DFT results

Within r²SCAN, K2SrZnBi2 (No. 166) (element: Sr) is found to have a lowest frequency by r2SCAN among the optical phonons at the zone's centre and the waves that double the cell of 17 cm⁻¹.